DFT results

r2SCAN predicts that α-P3N5 (110) (C2/c) (terminated by half a plane of P2N4 over P) has an empty surface states below conduction bottom of 1.57 eV and a tensile surface stress averaged over directions of 1.6 N/m.
r2SCAN+U predicts that the (010) surface of MnFeO(BO3) (Pnma) (terminated by MnFeO(BO3) over MnFeO(BO3)) has an empty surface states below conduction bottom of 0.45 eV and a tensile surface stress averaged over directions of 2.1 N/m.
r2SCAN predicts that BaCaCuO3 (11-1) (C2/m) (terminated by Ba over O) has an empty surface states below conduction bottom of 0.40 eV and a tensile surface stress averaged over directions of 1.7 N/m.
r2SCAN+rVV10 gives GaAlTe3 (010) (Cc) (terminated by AlTe2 over Te) an empty surface states below conduction bottom of 0.11 eV and a tensile surface stress averaged over directions of 0.0 N/m.
r2SCAN gives the (11-21) surface of Ba3P6O6N8 (P-3) (ending in N over P) an empty surface states below conduction bottom of 0.56 eV and a tensile surface stress averaged over directions of 3.0 N/m.
r2SCAN predicts that CuMg2O3 (20-1) (C2/m) (terminated by O over Mg) has an empty surface states below conduction bottom of 0.39 eV and a tensile surface stress averaged over directions of 4.5 N/m.
r2SCAN gives the (110) surface of Cu2SiS3 (Cmc21) (ending in CuSiS2 over Cu2S2) an empty surface states below conduction bottom of 0.12 eV and a tensile surface stress averaged over directions of 0.0 N/m.
r2SCAN predicts that chalcopyrite ZnGeP2 (001) (terminated by half a plane of P over ZnGe) has an empty surface states below conduction bottom of 0.64 eV and a tensile surface stress averaged over directions of 1.1 N/m.
r2SCAN predicts that Ba2BiSbO6 (001) (C2/m) (terminated by half a plane of Bi over O) has an empty surface states below conduction bottom of 0.15 eV and a tensile surface stress averaged over directions of 1.1 N/m.
r2SCAN predicts that Pb2MoO5 (001) (C2/m) (terminated by O over Mo) has an empty surface states below conduction bottom of 0.10 eV and a tensile surface stress averaged over directions of 0.2 N/m.
r2SCAN gives CuWO3F2 (001) (P21/m) (terminated by half a plane of Cu over 2 F) an empty surface states below conduction bottom of 0.75 eV and a tensile surface stress averaged over directions of -0.9 N/m.
r2SCAN predicts that the (010) surface of ZnB2O4 (C2/c) (ending in Zn over 2 O) has an empty surface states below conduction bottom of 0.44 eV and a tensile surface stress averaged over directions of -0.9 N/m.
r2SCAN predicts that TlH2PO4 (100) (P21/c) (terminated by half a plane of H over O) has an empty surface states below conduction bottom of 0.29 eV and a tensile surface stress averaged over directions of 0.1 N/m.
r2SCAN+U predicts that MnTiO4 (11-1) (P21/c) (terminated by O over MnTiO2) has an empty surface states below conduction bottom of 0.54 eV and a tensile surface stress averaged over directions of 1.2 N/m.
r2SCAN+U predicts that MnGe(BO3)2 (0001) (R-3) (terminated by half a plane of Mn over BO3) has an empty surface states below conduction bottom of 1.52 eV and a tensile surface stress averaged over directions of -2.9 N/m.
r2SCAN gives wurtzite BeTe (21-30) (terminated by BeTe over BeTe) an empty surface states below conduction bottom of 0.17 eV and a tensile surface stress averaged over directions of 0.1 N/m.
r2SCAN gives Na2LiGaAs2 (130) (Cmce) (terminated by Na over As, Na, LiGa, As, Na and As) an empty surface states below conduction bottom of 0.17 eV and a tensile surface stress averaged over directions of 0.3 N/m.
r2SCAN+U predicts that the (010) surface of SrNi2(PO4)2 (P-1) (ending in NiO over O, O, P and O) has an empty surface states below conduction bottom of 0.57 eV and a tensile surface stress averaged over directions of 0.9 N/m.
r2SCAN gives Pd3(AsO4)2 (011) (P-1) (terminated by Pd over 2 O) an empty surface states below conduction bottom of 0.63 eV and a tensile surface stress averaged over directions of 0.0 N/m.
r2SCAN gives SnP4O12 (010) (Pbcn) (terminated by SnP2O4 over 2 O) an empty surface states below conduction bottom of 0.58 eV and a tensile surface stress averaged over directions of 0.2 N/m.
r2SCAN+rVV10 gives CaMg2Bi2 (10-10) (P-3m1) (terminated by half a plane of Ca over MgBi) an empty surface states below conduction bottom of 0.19 eV and a tensile surface stress averaged over directions of -0.3 N/m.
r2SCAN+U predicts that BaNd2CoO5 (011) (Immm) (terminated by half a plane of Ba over O) (remark: 4f levels left out) has an empty surface states below conduction bottom of 0.13 eV and a tensile surface stress averaged over directions of 0.8 N/m.
r2SCAN gives YF3 (10-10) (P-3c1) (terminated by F over YF, F and F) an empty surface states below conduction bottom of 0.94 eV and a tensile surface stress averaged over directions of 1.9 N/m.
r2SCAN gives La2ScRhO6 (10-1) (P21/c) (terminated by 2 O over O) an empty surface states below conduction bottom of 1.07 eV and a tensile surface stress averaged over directions of 0.8 N/m.